MgSc2Au4Al in R-3m, Li atom occupying a Mg lattice site, substitution level 1/4 by GGA-PBEsol => substitution energy E_sub 0.24 eV
Au2Cu3InSn6 in R-3, neutral Au-on-Cu antisite (next to 1 Au, 1 In and 6 Sn), 24-atom cell by r²SCAN => mean outward relaxation of the nearest neighbours around the defect 0.086 Å, largest displacement of a host atom 0.096 Å
RhPdZnGa in P4mm by r²SCAN => cell parameter a 3.040 Å, lattice parameter c 5.952 Å, density 10.40 g/cm^3, average nearest-neighbor distance ⟨d_NN⟩ 2.594 Å, separation of the closest pair of atoms 2.558 Å
SrCa2Al in P4/mmm by LDA => density of states within about 0.2 eV of the Fermi energy 0.989 states/eV per atom, mean Fermi velocity ⟨v_F⟩ 3.309 10⁵ m/s, Voigt–Reuss–Hill shear modulus 14.00 GPa, polycrystalline Young's modulus (Hill) 35.62 GPa, stiffness matrix element C11 43.21 GPa, stiffness matrix element C12 12.93 GPa
ScAg2InO4 in P-3m1, (11-20) slab, 8.1 Å thick by TM (remark: doubtful: it includes the strain energy of another functional's geometry) => surface energy σ 1.20 J/m2
TiCu2Al in Fm-3m, Re atom occupying a Cu lattice site, substitution level 1/16 by r²SCAN => cell parameter a 5.998 Å, ⟨d⟩ from the doped site to its 8 NNs 2.619 Å, atomic volume change ΔΩ/Ω_0 0.879 %
Rb2H2Te in C2/c by GGA-PBEsol => heat of formation -0.60 eV atom⁻¹
KMg4Sb3 in P4/mmm, neutral K vacancy, supercell size: 32 atoms, reference: pure elements by r2SCAN+D3(BJ) => formation energy E_f 2.98 eV
PtCu3 in Pm-3m, Hf substituting for Cu, 1 in 24 by BEEF-vdW (remark: doubtful: it includes the strain energy of another functional's geometry) => substitution energy E_sub -1.88 eV
ZrPd5Zn4 in P4/mmm, Al atom occupying a Zn lattice site (site 2 of 2), substitution level 1/16 by r²SCAN => cell parameter a 3.033 Å, lattice parameter c 16.05 Å, ⟨d⟩ from the doped site to its 8 NNs 2.600 Å, atomic volume change ΔΩ/Ω_0 0.098 %
SnI2 in C2/m, sheet, 2 ML by optB88-vdW => calculated energy band gap 1.95 eV; vs lab value: bulk SnI2 (C2/m): band gap = 2.4 eV
NbRuCu4 in F-43m by PET-OMAD-S (machine-learned potential) => Voigt–Reuss–Hill shear modulus 65.90 GPa, polycrystalline Young's modulus (Hill) 178.1 GPa, stiffness matrix element C11 315.4 GPa, stiffness matrix element C12 141.3 GPa, stiffness matrix element C44 54.64 GPa, Poisson's ratio (Voigt–Reuss–Hill average) 0.351